Simulation summary

transition-state theory on r²SCAN+rVV10 gives the reaction Si-O + NH3 → Si-NH2 + H-O of one molecule with one Si-O bond in amorphous CaMgSi2O6 (at one 1.68 Å bond picked as typical, with the attacked Si bonded to 4 O, and the leaving O to 2 Si and 1 Mg at angles of 96° and 126° to the bond) (remark: not checked against measurements; a learned potential made the glass; other bonds change too; may be several orders of magnitude too high; the search is unsure in glasses with a metal; rough, as the saddle's unstable mode wasn't resolved; includes a lasting rearrangement of the glass; no tunnelling or back reaction) a log10 of the rate per bond in s⁻¹ (in equilibrium with the gas at 1 bar, 25 °C) of -29.1. transition-state theory on r²SCAN+rVV10 gives the reaction Al-N + NH3 → Al-NH2 + H-N of one molecule with one Al-N bond in amorphous Al3O3N network (at one 1.88 Å bond picked for a low transition state and for a low product, with the attacked Al bonded to 4 O and 1 N, and the leaving N to 4 Al at angles of 89°, 109° and 110° to the bond) (remark: not checked against measurements; a learned potential made the glass; other bonds change too; may be several orders of magnitude too high; the search is unsure in glasses with a metal; the attacked bond doesn't fully break; no tunnelling or back reaction) a log10 of the rate per bond in s⁻¹ (in equilibrium with the gas at 1 bar, 25 °C) of -16.8. transition-state theory on r²SCAN+rVV10 predicts that the reaction Sn-O + CH3OH → Sn-OCH3 + H-O of one molecule with one Sn-O bond in amorphous SnO2 network (for one 1.92 Å Sn–O bond chosen for its low-energy transition state, attacked Sn coordinated by 6 O, leaving O by 2 Sn, Sn–O–Sn angle 140°) (remark: not checked against measurements; a learned potential made the glass; other bonds change too; may be several orders of magnitude too high; the search is unsure in glasses with a metal; rough, as the saddle's unstable mode wasn't resolved; the attacked bond doesn't fully break; no tunnelling or back reaction) has a log10 of the rate per bond in s⁻¹ (in equilibrium with the gas at 1 bar, 25 °C) of -17.5. transition-state theory on r²SCAN+rVV10 gives the reaction Zn-O + H2S → Zn-SH + H-O of one molecule with one Zn-O bond in amorphous InGaZnO4 network (at one 1.97 Å bond picked for a low transition state and for a low product, with the attacked Zn bonded to 4 O, and the leaving O to 2 Zn and 2 In at angles of 84°, 113° and 166° to the bond) (remark: not checked against measurements; a learned potential made the glass; other bonds change too; the search is unsure in glasses with a metal; the attacked bond doesn't fully break; no tunnelling or back reaction) a log10 of the rate per bond in s⁻¹ (in equilibrium with the gas at 1 bar, 400 °C) of -4.8 and a log10 of the rate per bond in s⁻¹ (in equilibrium with the gas at 1 bar, 900 °C) of -0.8. transition-state theory on r²SCAN+rVV10 gives the reaction Ge-O + NH3 → Ge-NH2 + H-O of one molecule with one Ge-O bond in amorphous GeO2 network (site selected as typical, Ge–O distance 1.77 Å, first shell of 4 O for the attacked Ge and 2 Ge for the leaving O, Ge–O–Ge = 113°) (remark: not checked against measurements; a learned potential made the glass; other bonds change too; the attacked bond doesn't fully break; no tunnelling or back reaction) a log10 of the rate per bond in s⁻¹ (in equilibrium with the gas at 1 bar, 400 °C) of -3.1 and a log10 of the rate per bond in s⁻¹ (in equilibrium with the gas at 1 bar, 900 °C) of 0.5.